| Compound | Symmetry | Case | Method | Remark | Result |
|---|---|---|---|---|---|
| monoclinic HfO2 | P21/c | Te on O's site, on the O site with 4 Hf neighbours at a mean 2.20 Å, net spin 1 μB at charge +3 and 0 μB at charge +2, in a metastable form at charge +2 | DFT (r2SCAN) | it has rearranged away from the named sites; one charge is never the lowest (negative U); such energies were too low in their lab check | vertical transition energy for radiative electron capture, initial charge state +3 1.68 eV; E_abs for electron photoemission to the conduction band from q = +2 (vertical) 4.01 eV |
| gaseous TaMeCl2⁺ | - | doublet, cation of: dichloro(methyl)tantalum | ωB97X-D3(BJ) | - | ZPE correction 0.990 eV; harmonic frequency of the softest vibrational mode 73 cm^-1; maximum harmonic vibrational wavenumber 3161 cm^-1 |
| clean Ge(100)-p(2×2) surface with asymmetric dimers | - | C atom (in CH3; bonded to 3 H, and to Ge of the surface) of reacted AlMe2Cl (split into CH3AlCl (on Ge) and CH3 (on Ge)), coverage 0.78 per nm² | HSE06 ΔSCF on r²SCAN+rVV10 geometries | not checked against measurements; other products may be lower | C 1s BE shift from the vapor-phase Me2AlCl value for C with bonds to 3 H and Al -1.53 eV |
| amorphous 1:1:2 indium-gallium-zinc oxide | - | O atom (of a hydroxyl; neighbours Ga at 1.88 Å (which has 4 O), In at 2.15 Å (4 O); H at 0.966 Å; 0.97 Å from the defect) at interstitial H (charge -1; as a hydroxyl; nearest metals Ga at 2.4 Å, In at 2.6 Å, Zn at 2.9 Å, Ga at 3.1 Å and Ga at 3.3 Å) | HSE06 ΔSCF on r²SCAN geometries | a learned potential made the glass; metals trap two of the electrons, and in HSE06 such forms are almost never as stable as charge +1; includes a lasting rearrangement of the glass; without the cell's charged background, about 0.2 eV higher per unit of positive charge | O 1s BE shift vs. mean O BE of the defect-free film 1.64 eV |
| amorphous InGaZnO4 of low density (4.75 g/cm³) | - | O vacancy (charge +1; the missing O was bonded to 1 In, 1 Ga and 1 Zn; nearest metals In at 1.7 Å, Zn at 1.9 Å, Ga at 2.7 Å, Zn at 2.9 Å and Zn at 3.6 Å) | hybrid DFT (HSE06) | not checked against measurements; a learned potential made the glass | energy with respect to the mean of the two adjacent charge states (positive means this state is never stable) 0.07 eV |
| shorted capacitor of monoclinic (P21/c) HfO2 (001) between Si-ended CoSi2(001) electrodes | - | 8 cation planes thick, clamped to the polar phase's lattice, twofold axis a along the polar phase's long axis, fluorite-type CoSi2 strained to fit the film, abrupt single-domain model | r²SCAN+rVV10 | the same calculation in HSE06 missed its lab check; the electrode is strained by up to 5.6% | conduction band offset from the electrode Fermi level, mean of both interfaces 0.85 eV; hole Schottky barrier φp (top and bottom interface average) 3.75 eV |
| amorphous 4:2:3 indium-gallium-zinc oxide | - | Ga atom (bonded to 4 O; 3.31 Å from the defect) at interstitial H (charge -1; as a hydroxyl; nearest metals In at 2.6 Å, In at 2.7 Å, In at 2.8 Å, In at 2.8 Å and Zn at 3.1 Å) | DFT (r2SCAN) | not checked against measurements; a learned potential made the glass; it may ionize in a larger cell; metals trap two of the electrons, and in HSE06 such forms are almost never as stable as charge +1; includes a lasting rearrangement of the glass; without the cell's charged background, about 0.2 eV higher per unit of positive charge; with the core hole its sign may differ | Ga 1s BE shift (initial state only) vs. mean Ga BE of the defect-free film 0.13 eV; defect-induced initial-state shift in the Ga 1s binding energy of the same atom -0.07 eV |
| polar Pca2₁ phase of HfO2 with 6.25 cat.% Ti | - | (111) film at -2% biaxial strain, one quasi-random Hf30Ti2O64 cell | DFT (LDA) | not checked against measurements | unit-cell parameter a 5.125 Å; b 4.921 Å; cell length c 4.947 Å |
| gaseous YCl3(NH3) | - | name: amminetrichloroyttrium | ωB97M-V//ωB97X-D3(BJ) | - | Y 5s character of the excess-electron orbital in the relaxed anion 34 %; Y 4d character of the excess-electron orbital in the relaxed anion 31 %; weight of the relaxed anion's excess-electron orbital outside the span of the occupied free-atom shells 27 %; excess-electron orbital RMS radius (optimised anion) 2.5 Å |
| Pt | Fm-3m | isolated 3.05 nm thick (110) slab, 22 atomic layers | DFT-PBEsol | not checked against measurements | per-atom excess energy E_exc vs. bulk (0 K) 0.141 eV atom⁻¹; effective surface energy γ_eff at 0 K (excess energy per nominal area) 2.29 J/m² |
| O diffusion in bulk Cu | - | - | DFT-PBEsol | the same calculation in r2SCAN missed its lab check | excess energy of O on a substitutional site over the most favorable O configuration there 0.25 eV; excess energy of O on an interstitial site over the most favorable O configuration there 0.00 eV |
| Ga2Hf | I4_1/amd | r2SCAN structure | r²SCAN with spin–orbit coupling | - | a-axis ρ₀λ figure of merit in the constant-mean-free-path approximation 16.1 ×10⁻¹⁶ Ω m²; (ρ₀λ)_c, constant mean free path 29.5 ×10⁻¹⁶ Ω m²; ρλ (constant λ, from direction-averaged σ) 19.0 ×10⁻¹⁶ Ω m² |
| benzene adsorbed on bare monoclinic ZrO2(-111) | - | coverage 0.75 per nm², intact | HSE06-D3//r²SCAN+rVV10 | - | ΔE_ads (negative means binding) -1.05 eV |
| atomic O adsorbed on α-cristobalite SiO2(101) with 2.4 OSiMe3 and 2.4 OH per nm² | - | coverage 0.61 per nm² | rev-vdW-DF2//r²SCAN+rVV10 | not checked against measurements; distant slab atoms move, so it may depend on the cell's size; one of several forms of this termination; at best metastable, as a reacted form is lower in r2SCAN+rVV10; a bond of the surface opens | ΔE_ads (negative means binding) -1.94 eV; binding energy relative to ½ O2 (negative = more stable than ½ O2) 1.14 eV |
| CuYAs2 | P4/nmm | r2SCAN structure | PBEsol + Boltzmann transport with a constant relaxation time | the same calculation in r2SCAN missed its lab check on Hall coefficients for a constant mean free path; the mean Hall coefficient's sign depends on the scattering that is assumed; so anisotropic that a polycrystal's value can lie far from the mean | low-field Hall coefficient R0 for H ∥ a at T = 295 K -8.83 ×10⁻¹⁰ m³/C; low-field ordinary Hall coefficient RH at 295 K for B ∥ c 0.357 ×10⁻¹⁰ m³/C; ordinary Hall effect (OHE) coefficient averaged over orientations at 295 K (weak field, negative for electrons) -5.77 ×10⁻¹⁰ m³/C |
| TiO2:Al (rutile, 2 Al_Ti + 1 V_O in 16 f.u.) | - | lowest arrangement found, (101) film strained 50% of the way to the lattice of SnO2, space group P1, the ideal rutile cell's axes | r²SCAN+rVV10 | this method missed its lab check; the rutile cell can't hold a distortion that may lower it; for one orientation of the dopants; the cell is polar, so this may be a frozen ferroelectric's response; r2SCAN+rVV10 missed a lab check of how strain shifts anatase's soft mode; undoped rutile TiO2 comes out much too soft | soft-mode frequency (E ∥ a) 86 cm^-1; soft-mode frequency (E ∥ b) 86 cm^-1; soft-mode frequency ωs in the c direction 86 cm^-1; soft-mode fraction of the ionic dielectric constant along a 0.16; ratio of the soft-mode dielectric strength to the ionic permittivity along b 0.13; fractional soft-mode contribution to ε_ion along c 0.30 |
| electron-attachment-induced fragmentation of vapor-phase MoClI into MoI⁻ and neutral Cl | - | - | r²SCAN-D4//ωB97X-D3(BJ) | not checked against measurements | thermochemical onset at 0 K 2.45 eV |
| gaseous MoHF2⁻ | - | quintet, anion of: difluorohydridomolybdenum | ωB97X-D3(BJ) | - | Hirshfeld charge q(Mo) 0.16 e; Hirshfeld charge q(H) -0.23 e; q_Hirshfeld per F atom -0.46 e; Hirshfeld spin population on the Mo atom 3.73; Hirshfeld spin population on the H atom 0.04; Hirshfeld spin population on each F atom 0.12 |
| hydrolytic Si–O cleavage facilitated by aqueous F⁻ in a SiF3-OSi(OH)3 cluster representing SiO2 | - | 3 further explicit waters, etchant at 1 mol/L, associative path | LC-ωPBE-D3(BJ)/SMD//B3LYP-D4 | this method missed its lab check | relative Gibbs energy of the pre-reactive complex (25 °C, separated reactants as zero) 9.1 kJ mol⁻¹; first transition-state Gibbs energy referenced to infinitely separated reactants (silicon–oxygen bond formation and 2 hydrogen transfers, 25 °C) 30.8 kJ mol⁻¹; relative Gibbs energy of the intermediate adduct (25 °C, separated reactants taken as zero) -26.8 kJ mol⁻¹; Gibbs free energy of the product complex relative to the separated reactants at 25 °C -18.0 kJ mol⁻¹ |
| metal-insulator-metal stack (amorphous Al2O3, W(110) electrodes, O excess of 6.2 atoms/nm²) | - | O atom (bonded to 3 W at 2.04 to 2.20 Å; 1.3 Å outside the electrode's outer plane) in a stack | r²SCAN ΔSCF | atoms' shifts narrowly missed their lab check; one small model of the interface; the stack has a lower, rebuilt form; the oxide's binding energies are probably too high | binding energy of the oxygen 1s core level from the Fermi energy, calibrated using one experimental line 530.74 eV |
| gaseous ZnH(OtBu) | - | name: (tert-butoxo)hydridozinc | ωB97M-V//ωB97X-D3(BJ) | not checked against measurements | vertical ionization energy 9.32 eV; ionization energy (adiabatic) 8.89 eV |
| Al at the coincidence interface of Ru(0001) with Ta-terminated WC-type TaN(0001) | - | one solute atom per 1.01 nm², matched at 16:13 surface cells, rotated by 13.9°, TaN strained by 2.2% and 2.2% | DFT (r2SCAN) | not checked against measurements; an idealized interface, with no sites tried inside the TaN; the host has moments that may be an artifact; the conductor would break within itself first | free-surface segregation energy of a substitutional solute in bulk ruthenium, segregated to the TaN fracture surface (negative if bound) 0.08 eV |
| organosilicate glass (SiCOH) with one methyl group to three Si (modelled as Si30C10O55H30) | - | reaction Si-O + HCl → Si-Cl + H-O of one molecule with one Si-O bond, at one 1.62 Å bond picked as typical, with the attacked Si bonded to 4 O, and the leaving O to 2 Si at an angle of 132° to the bond | PBE0-D3(BJ) on r²SCAN+rVV10 geometries | barely checked against measurements; the glass is a bond-switching model; probably about 0.2 eV too low, to judge by coupled cluster on molecules; the highest of 2 saddles | reaction barrier measured from the free molecule and the empty glass 1.46 eV; energy barrier relative to the most stable pre-reaction complex at the bond 1.81 eV |
| hcp Ru(0001) / 7 atomic planes of Ta-terminated rock-salt TaN(111) / fcc Cu(111) junction | - | listed from the bottom up, matched at 12:9:13 surface cells, strained by up to 1.4%, each crystal's close-packed rows turned from the last one's by 30° then 14° | r²SCAN + Landauer transport | this method missed its lab check on sharp joins of pure metals; an idealized interface; a lower structure may exist | specific resistance 1.62 fΩ m²; mean electron reflectance for upward incidence from the lower Ru 75.5 %; mean electron reflectance for downward incidence from the upper Cu 61.8 %; area-normalised Landauer conductance, G/A 0.4246 ×10¹⁵ S/m² |